GaPd3 (Cmcm) / DFT-PBE / ρ 10.68 g/cm^3 / formation energy ΔE_cp relative to the most competing phases 16 meV per atom / cohesive energy per atom 3.92 eV/atom / DOS at the Fermi level 0.38 per eV per atom
AlAuEu (Pnma) / DFT-r2SCAN / ρ 9.31 g/cm^3 / formation energy ΔE_cp relative to the most competing phases -12 meV per atom / cohesive energy per atom 3.80 eV/atom / DOS at the Fermi level 0.66 per eV per atom
VSe4 (C2/c) / r2SCAN+rVV10 / ρ 4.75 g/cm^3 / cohesive energy per atom 3.62 eV/atom
TlP6Br (Pc) / DFT (LDA) / ρ 4.28 g/cm^3
SrPtSi3 (Cmmm) / DFT-r2SCAN / ρ 6.18 g/cm^3 / formation energy ΔE_cp relative to the most competing phases 111 meV per atom / cohesive energy per atom 4.88 eV/atom / DOS at the Fermi level 0.35 per eV per atom
Cu5NaS3 (P6_322) / r2SCAN+rVV10 / ρ 5.13 g/cm^3 / formation energy ΔE_cp relative to the most competing phases -7 meV per atom / cohesive energy per atom 3.88 eV/atom / DOS at the Fermi level 0.06 per eV per atom
MnVSb (P4/nmm) / DFT-r2SCAN / ρ 7.14 g/cm^3 / formation energy ΔE_cp relative to the most competing phases 62 meV per atom / cohesive energy per atom 3.67 eV/atom / DOS at the Fermi level 0.72 per eV per atom
CoNa2S2 (P4_2/nmc) / r2SCAN+rVV10 / ρ 2.78 g/cm^3 / cohesive energy per atom 3.42 eV/atom